{"formula": "a free-standing (011) film of 8 cation layers cut from polar orthorhombic (Pca21) ZrO2", "case": "polar axis c, with 1 × (O²⁻ added on the positive face and O²⁻ taken off on the negative face) per 38 Å² cell", "xc": "one-shot HSE06 on r2SCAN+rVV10 orbitals and geometries", "remark": "not checked against measurements; it may have no barrier to the lower form; only metastable; the k-mesh can miss a band edge", "electron affinity from the bulk CBM at the positive polar surface [eV]": 2.36, "EA (bulk band edge, negative polar face) [eV]": 0.93}
{"formula": "free-standing (010)-cut slab of Pbca TiO2 (brookite) containing 4 layers of metal atoms", "case": "indexed with a = 9.2 Å, b = 5.4 Å, c = 5.1 Å, no adsorbates", "xc": "one-shot HSE06 on r2SCAN+rVV10 orbitals and geometries", "remark": "not checked against measurements; one-shot gaps come out too wide in this compound; the k-mesh can miss a band edge", "electron affinity χ (two-surface average) [eV]": 3.50, "theoretical band gap (counting any surface states) [eV]": 4.90}
{"formula": "a free-standing (101) film of 7 cation layers cut from monoclinic (P21/c) Hf0.5Zr0.5O2", "case": "Hf and Zr in alternate planes, bare", "xc": "r2SCAN+rVV10", "remark": "not checked against measurements; the k-mesh can miss a band edge", "average bulk-based EA of the two surfaces [eV]": 2.02}
{"formula": "freestanding HfO2 membrane with (110) faces and 6 cation layers, derived from the tetragonal P42/nmc polymorph", "case": "indexing cell 3.6 × 3.6 × 5.2 Å, biaxial strain: -1.5%, adsorbates: none", "xc": "r2SCAN+rVV10", "remark": "not checked against measurements; it may have no barrier to the lower form; only metastable; the k-mesh can miss a band edge", "average bulk-based EA of the two surfaces [eV]": 3.30}